Formula	Space group	System	Functional	Result
AgCu2SbTe4	I-42m	(101) surface, ending in half a plane of Ag over Te	r²SCAN+rVV10	surface relaxation Δz of the outer Ag atoms (relative to the slab center, outward positive) -1.61 Å
(0001)-oriented Zr5Sn3Se surface	P63/mcm	terminated by a half layer of Zr2Se over Zr3Sn3	r2SCAN meta-GGA	surface energy per unit area 1.43 J/m²